Computed values

an independent-particle absorption spectrum (r²SCAN+U, shifted to HSE06's gap) gives Mg2Ni2Ta2O9 (P-3c1) (gap: HSE06, wavelength: 589, thickness: 500) a calculated blueshift of the optical absorption onset from the electronic band gap of 0.01 eV, an index of refraction at 589 nm of 2.05 and a double refraction for 589 nm light of 0.054.
an independent-particle absorption spectrum (r²SCAN+rVV10, shifted to HSE06's gap) gives Cu2SiSe3 (Cmc21) (gap: HSE06, wavelength: 589, thickness: 500) a calculated blueshift of the optical absorption onset from the electronic band gap of 0.09 eV, an index of refraction at 589 nm of 3.42 and a double refraction for 589 nm light of 0.314.
an independent-particle absorption spectrum (r²SCAN, shifted to HSE06's gap) predicts that K2NiF4-type Sr2TiO4 (gap: HSE06, wavelength: 589, thickness: 500) has a calculated blueshift of the optical absorption onset from the electronic band gap of 0.32 eV, an index of refraction at 589 nm of 2.11 and a double refraction for 589 nm light of 0.032.
an independent-particle absorption spectrum (r²SCAN+rVV10, shifted to G0W0's gap) gives Al2Ge5O13 (C2/c) (gap: G0W0, wavelength: 589, thickness: 500) a calculated blueshift of the optical absorption onset from the electronic band gap of 0.07 eV, an index of refraction at 589 nm of 1.85 and a double refraction for 589 nm light of 0.044.